Calculations on Ba5Sn3 (space group I4/mcm, #140) with DFT-r2SCAN yield an abs. cross section per particle volume (small sphere in water, 400–700 nm) of 19 μm²/μm³ and an abs. cross section per particle volume (small sphere in water, 700–1350 nm) of 4.4 μm²/μm³. With r2SCAN+U, we obtain for BaMn(PO4)ClF (space group P21/c, #14) a maximum sphere-projected spin moment of 3.33 μ_B and an energy of the lowest competing magnetic order relative to the lowest altermagnetic order of -4.6 meV per magnetic atom. With DFT-r2SCAN, we obtain for AgAu6Bi (space group P4/mmm, #123) a 6p orbital population per Bi atom (occupied states) of 3.3 and an occupied Bi 6p band centre relative to EF of -4.08 eV. With DFT-r2SCAN, we obtain for TiIr2Ga2 (space group Pmmn) a 3d orbital population per Ti atom (occupied states) of 2.7, an occupied Ti 3d band centre relative to EF of -2.67 eV, a 5d orbital population per Ir atom (occupied states) of 8.0, an occupied Ir 5d band centre relative to EF of -3.25 eV, a 4s orbital population per Ga atom (occupied states) of 1.2 and an occupied Ga 4s band centre relative to EF of -7.07 eV. With r2SCAN with spin–orbit coupling, we obtain for MgSiTeO6 (space group P-31c) a r2SCAN Eg w/ SOC of 4.03 eV. Calculations on Zr3NiPt2Zn2Al (space group Amm2) with DFT-r2SCAN yield a 4d orbital population per Zr atom (occupied states) of 3.2, an occupied Zr 4d band centre relative to EF of -2.57 eV, a 3d orbital population per Ni atom (occupied states) of 8.9, an occupied Ni 3d band centre relative to EF of -2.02 eV, a 5d orbital population per Pt atom (occupied states) of 8.9 and an occupied Pt 5d band centre relative to EF of -4.20 eV. With DFT-r2SCAN, we obtain for α-PbO2-type germanium(IV) oxide a VB1–VB2 splitting of 0.02 eV. Calculations on CaYPd2 (space group P4/mmm, #123) with DFT-r2SCAN yield a free-carrier plasma frequency of 5.73 eV, a Fermi-surface rms average of vF of 7.69 ×10⁵ m/s, a product of resistivity and mean free path of 11.9 ×10⁻¹⁶ Ω m², a smallest principal plasma frequency of 5.48 eV, a maximum plasma energy ħω_p of 5.85 eV and an electrical resistivity times electron mean free path (ρ·λ) for transport along the best axis of 11.4 ×10⁻¹⁶ Ω m².